DFT results

DFT (r2SCAN) run on amorphous In-Ga-Zn oxide (In:Ga:Zn = 10:1:1), In atom (bonded to 5 O; 2.97 Å from the defect) at an O vacancy (charge +2; the missing O was bonded to 4 In; nearest metals In at 2.1 Å, In at 2.2 Å, In at 2.5 Å, In at 2.7 Å and In at 3.0 Å) (remark: such values missed their lab check, which had only other elements; a learned potential made the glass; includes a lasting rearrangement of the glass) finished: ¹¹⁵In quadrupolar coupling constant C_Q = 259 MHz, electric field gradient asymmetry parameter = 0.86
DFT-PBEsol run on Mo substituting for Si at the coincidence interface of Si-terminated CoSi2(111) with Ta-terminated WC-type TaN(0001), one solute atom per 0.86 nm², matched at 7:12 surface cells, rotated by 10.9°, TaN strained by -2.2% and -2.2% (remark: the same calculation in r2SCAN missed its lab check; an idealized interface, with no sites tried inside the TaN; may depend strongly on the coverage; the conductor would break within itself first) finished: Rice-Wang change in work of separation per solute atom, solute on the CoSi2 fracture surface (negative if embrittling) = 0.27 eV